First-principles data

[scalar-relativistic r²SCAN] an isolated pair of neutral K and Ag atoms, lowest electronic state found, relative to the separate atoms (remark: not checked against measurements): interaction energy (0.6 Å apart) = 925.8 eV, interaction energy (0.7 Å apart) = 543.1 eV, interaction energy (0.8 Å apart) = 320.2 eV, interaction energy (0.9 Å apart) = 196.0 eV, interaction energy (1 Å apart) = 124.6 eV, interaction energy (1.1 Å apart) = 81.48 eV